Calculated properties

Pb₈Sn₂S₈TeSe (Amm2) by r²SCAN (remark: doubtful: the cell and its end members may not have kept one structure) → E_mix (ref. Pb₄SnS₄Se and Pb₄SnS₄Te, both I4mm) 6.248 meV atom⁻¹